compound  symmetry  case  method  remark  E_vac − E_VBM [eV]
rhombohedral GeTe(11-20) surface  -  6.2 Å film  HSE  -  5.0
trigonal GaAl2AsSb2(11-20) surface  P3m1, #156  6.4 Å film  GGA-PBEsol  -  4.9
Ga2AlAs3  -  (11-20) thin film, about 8 Å thick ({110} on the underlying cubic axes), with Sb for the outermost As  r²SCAN  -  4.7
HfO2  -  (100) thin film, about 9 Å thick  DFT-LDA  -  5.6
GeSiO4  C2221  (110) surface, 15.2 Å film  PBE0@PBE  -  10.0
rhombohedral InGaSeTe  R3m, #160  2D form, 4 layers  DFT-LDA  doubtful  5.2
orthorhombic Al3AsSb2(010) surface  Imm2, #44  12.7 Å film  r²SCAN  -  5.1
CdZnCl4  C2/m  sheet, 3 layers  DFT-LDA  -  8.1